Calculated properties

surface reaction AlH(CH₃)₂_ads → Al(CH₃)₂_ads + H_ads on RuAl(110), Al/Ru termination / harmonic transition-state theory on r2SCAN+rVV10//rev-vdW-DF2 (remark: the same calculation in rev-vdW-DF2 missed its lab check on barriers; it probably has a faster way to split; the slab's lower magnetic state isn't used) / log10 of the forward rate constant in s⁻¹ (200 °C): 10.6 / log10 of the forward rate constant in s⁻¹ (300 °C): 11.3 / log10 of the forward rate constant in s⁻¹ (400 °C): 11.8 / log10 of the backward rate constant in s⁻¹ (300 °C, per site at unit coverages): 9.9 / log10 of the reaction probability per collision from the gas (300 °C): 0.0
reaction MoH2Cp2* → MoH2(Cp)* + (Cp)* on Mo(111) / harmonic transition-state theory on r2SCAN+rVV10//rev-vdW-DF2 (remark: the same calculation in rev-vdW-DF2 missed its lab check on barriers; an adsorbate's ring lies on the surface, and has nearly left its metal; the barrier may be far too high, as the path may not begin at the reactant's lowest pose; it probably has a faster way to split; no saddle, as the path falls straight to the products) / log10 of the forward rate constant in s⁻¹ (200 °C): -1.1 / log10 of the forward rate constant in s⁻¹ (300 °C): 1.5 / log10 of the forward rate constant in s⁻¹ (400 °C): 3.3
reaction Al(N(CH₃)₂)2(EtCp)* → Al(N(CH₃)₂)2* + (EtCp)* on Al-terminated Ni₂Al₃(10-11) / harmonic transition-state theory on r2SCAN+rVV10//rev-vdW-DF2 (remark: the same calculation in rev-vdW-DF2 missed its lab check on barriers; an adsorbate's ring lies on the surface, and has nearly left its metal) / log10 of the forward rate constant in s⁻¹ (200 °C): 8.8 / log10 of the forward rate constant in s⁻¹ (300 °C): 9.6 / log10 of the forward rate constant in s⁻¹ (400 °C): 10.1
N₂O(ads) → NO(ads) + N(ads) on Ru(0001) at an O precoverage of 9.8 nm⁻², 1.02 nm² cell / harmonic transition-state theory on optB88-vdW//rev-vdW-DF2 (remark: the same calculation in rev-vdW-DF2 missed its lab check on clean surfaces' barriers; the barrier may be too high, as the path starts above the reactants' lowest state) / log10 of the forward rate constant in s⁻¹ (200 °C): 3.3 / log10 of the forward rate constant in s⁻¹ (300 °C): 4.8 / log10 of the forward rate constant in s⁻¹ (400 °C): 5.9 / log10 of the backward rate constant in s⁻¹ (300 °C, per site at unit coverages): -2.1 / log10 of the reaction probability per collision from the gas (300 °C, if the layer doesn't block it): -4.7
H transfer from adsorbed CH₃CCH to the Si/Ti-terminated C54-TiSi₂(131) surface (unit cell with a < b < c) to give CH₂CCH* and H* / harmonic transition-state theory on RPBE//rev-vdW-DF2 / log10 of the forward rate constant in s⁻¹ (200 °C): 2.8 / log10 of the forward rate constant in s⁻¹ (300 °C): 4.5 / log10 of the forward rate constant in s⁻¹ (400 °C): 5.7 / log10 of the backward rate constant in s⁻¹ (300 °C, per site at unit coverages): 7.7 / log10 of the reaction probability per collision from the gas (300 °C): 0.0
reaction Cu(acac)2* + H* → Cu(acac)* + Hacac* on Al-terminated θ-CuAl2(001), Hacac: acetylacetone (enol), acac: acetylacetonate / harmonic transition-state theory on rev-vdW-DF2 (remark: this method missed its lab check on barriers; the surface itself rearranges) / log10 of the forward rate constant in s⁻¹ (200 °C, per site at unit coverages): -10.0 / log10 of the forward rate constant in s⁻¹ (300 °C, per site at unit coverages): -5.8 / log10 of the forward rate constant in s⁻¹ (400 °C, per site at unit coverages): -2.9
the reaction SiBrN(CH3)2* → N(CH3)2* + SiBr* on Si-terminated Mo5Si3(110) / harmonic transition-state theory on optB88-vdW//rev-vdW-DF2 (remark: the same calculation in rev-vdW-DF2 missed its lab check on barriers) / log10 of the forward rate constant in s⁻¹ (200 °C): 2.0 / log10 of the forward rate constant in s⁻¹ (300 °C): 3.7 / log10 of the forward rate constant in s⁻¹ (400 °C): 4.9 / log10 of the backward rate constant in s⁻¹ (300 °C, per site at unit coverages): 1.9
Rh(CH₂CHCH₂)(CO)₂* → Rh(CO)₂* + CH₂CHCH₂* on Rh(111) with 2.0 CH₂CHCH₂/nm² preadsorbed, 1.01 nm² cell / harmonic transition-state theory on rev-vdW-DF2 (remark: this method missed its lab check on clean surfaces' barriers; the layer rearranges into a higher form than its reference, and a lower one may exist; DFT didn't follow the whole path; may be too fast, as any rise to the separated fragments isn't counted) / log10 of the forward rate constant in s⁻¹ (200 °C): 2.4 / log10 of the forward rate constant in s⁻¹ (300 °C): 4.2 / log10 of the forward rate constant in s⁻¹ (400 °C): 5.4 / log10 of the reaction probability per collision from the gas (300 °C, if the layer doesn't block it): 0.0